First-principles data

We ran PBE on Ge2HfN4O2Si (P1) (-1% axial strain in the [010] direction) and found that its hole effective mass m_h* harmonically averaged over directions is 4.342 m0, its strain energy is 0.624 meV/atom and its uniaxial stress σ (positive in tension) is -1.225 GPa. We ran LDA on I6Mg2Pb (R3m) and found that its hole effective mass m_h* harmonically averaged over directions is 1.194 m0. We ran PBE+D3(BJ) on ordered GaTe0.25Se0.5S0.25 (P3m1) and found that its hole effective mass m_h* harmonically averaged over directions is 0.239 m0. We ran PBE on a two-dimensional (2D) nanosheet of CdF2 (remark: doubtful) and found that its hole effective mass m_h* harmonically averaged over directions is 1.956 m0. When MgO3Si (Imm2) is calculated with PBEsol (remark: doubtful), the hole effective mass m_h* harmonically averaged over directions is 1.275 m0. When CdO6Sc2Sn (P-3m1) is calculated with rev-vdW-DF2 (remark: doubtful: the gap is so narrow that the bands may be inverted), the hole effective mass m_h* harmonically averaged over directions is 1.976 m0. We ran LDA on HfS8SnZr2 (I-4) and found that its hole effective mass m_h* harmonically averaged over directions is 0.501 m0. When Ga2InP3 (R3) (external pressure of 1.5 GPa) is calculated with revPBE, the hole effective mass m_h* harmonically averaged over directions is 0.202 m0.